PBEsol on HSE06 geometries predicts that gallium at the aluminum position paired with zinc at the aluminum position in α-aluminum(III) oxide (charge +1, spin 1, about C1 symmetry, nucleus: O with 2 Al at 1.85 to 1.94 Å, 1 Zn at 1.92 Å and 1 Ga at 2.08 Å, 2.86 Å from the atom with the most spin) (remark: HSE06, which gave the structure, may spread the hole too far) has an isotropic ¹⁷O hyperfine coupling a of -6.65 MHz, an axial ¹⁷O hyperfine coupling b (A∥ = a + 2b) of -13.8 MHz, a quadrupole coupling eQVzz/h of ¹⁷O of -4.57 MHz and a net spin on the atom (in its Voronoi cell) of 0.170 electrons.

harmonic transition-state theory on r2SCAN+rVV10//rev-vdW-DF2 predicts that the elementary step BHF₂* + * → BF₂* + H* on Rh(111) (remark: the same calculation in rev-vdW-DF2 missed its lab check on barriers; no saddle, as the path falls straight to the products; the slab's lower magnetic state isn't used; a reactant or product has no intact minimum) has a log10 of the backward rate constant in s⁻¹ (300 °C, per site at unit coverages) of 2.2.

ωB97X-D3(BJ) gives the product complex for the gas-phase ligand-exchange reaction GaHF₂ + BH₃ → GaH₂F + BH₂F (singlet) a B-F distance (bond that the reaction forms) of 1.53 Å and a B-F Mayer bond order (bond that the reaction forms) of 0.65.

DFT-r2SCAN gives Si on Zn's site next to a vacancy of O in wurtzite ZnO [P63mc] (net spin 1 μB at charge +3 and 0 μB at charge +2) (remark: one charge is never the lowest (negative U); the pair isn't bound at some charges; such energies were too low in their lab check) a vertical emission energy if radiative (electron capture at charge +3) of 0.21 eV and a vertical photoionization energy (hole release from charge +3) of 1.05 eV.

RPBE//r2SCAN+rVV10 gives the etch step (*Si)2(*SiH)SiF + HF(g) + H2O(g) → (*Si)(*SiH)SiF2 + *SiH + H2O(g) (HF breaking the Si-Si back bond, with H2O as the proton's relay; doped with As; As in place of a subsurface Si, two bonds from the site) on hydrogen-passivated Si(100)-2×1 surface with one hydrogen atom on each dimer atom (1.18 nm² cell) (remark: r2SCAN+rVV10 missed its lab check on barriers; a lower path may exist; a state is metallic, and so sensitive to the k-mesh; for very heavy doping, and the dopant's effect is uncertain by about 0.1 eV) an activation barrier (from the adsorbed state) of 1.44 eV, a transition-state energy (relative to the separated reactants) of 1.15 eV and a reverse barrier (from the adsorbed products) of 1.39 eV.

harmonic transition-state theory on r2SCAN+rVV10//rev-vdW-DF2 gives the elementary step SiF₃* + * → SiF₂* + F* on Ir(100) (remark: the same calculation in rev-vdW-DF2 missed its lab check on barriers) a log10 of the forward rate constant in s⁻¹ (200 °C) of -0.9, a log10 of the forward rate constant in s⁻¹ (300 °C) of 1.4, a log10 of the forward rate constant in s⁻¹ (400 °C) of 3.1 and a log10 of the backward rate constant in s⁻¹ (300 °C, per site at unit coverages) of 7.5.

optB86b-vdW predicts that a bilayer of GaSe-type In2SeTe (Se-In-In-Te from the bottom) in AbbA CbbC stacking (sites lettered from the bottom, anions in capitals) (remark: not checked against measurements) has an electrostatic potential step (vacuum above minus below) of 489.6 mV, an interlayer shear mode of rigid layers of 14.2 cm-1 and an interlayer breathing mode of rigid layers of 20.8 cm-1.

ωB97M-V//ωB97X-D3(BJ) gives the reactant complex of the gas-phase protolysis Rh(C2H4)2(acac) + PH3 → Rh(C2H4)2(PH2) + Hacac (singlet; Hacac: acetylacetone (enol), acac: acetylacetonate) (remark: not checked against measurements) an enthalpy at 298 K relative to the separated reactants of -38.6 kJ/mol.